Q: What does GGA-PBEsol give for beta-molybdenum digermanide [I4/mmm]?
A: The N(E) within ~0.2 eV of E$_{F}$ is 0.233 states/eV per atom and the average Fermi velocity is 3.982 10⁵ m/s.